First-principles data

compound; symmetry; system; theory; remark; result
In₂Al₂Te₃S₃; Cm; -; BEEF-vdW; doubtful: the cell and its end members may not have kept one structure; energy of mixing from InAlS3 and InAlTe3 in the C2/m structure 35.28 meV/atom
ordered MgSe₀.₅Te₀.₅; R3̄m; -; PBEsol; -; volume 22.9 Å³ per atom
Li2TiCl6; R-3; on the lattice of Li2HfCl6; HSE06+D3; -; "mean distance to the nearest neighbour 2.395 Å; mean distance from the Ti site to its 6 nearest neighbours 2.344 Å"
MgMoSe₄; C2/c; +1.5% biaxial strain in the (010) plane; LDA; -; "density of states within about 0.4 eV of the Fermi level 0.344 states/eV per atom; energy relative to the unstrained cell 2.453 meV/atom; mean in-plane stress, positive in tension 1.170 GPa"
Ag₂Zn₂In₂Te₃Se₃; P1; -; r²SCAN; doubtful: the gap is so narrow that the bands may be inverted; hole mass (harmonic mean over directions) 0.674 m_e
Cd₂AsI; I4̄2d; at 2 GPa; PBEsol; -; lowest optical phonon at the zone centre (negative if imaginary) 20.45 cm⁻¹
ordered V₃Mo₀.₅W₁.₅; Amm2; -; HSEsol; -; calculated band gap 0.00 eV
Ca3SiO5; P-43m; on the lattice of Ca3GeO5; LDA; without LO-TO splitting; top optical phonon 891 cm⁻¹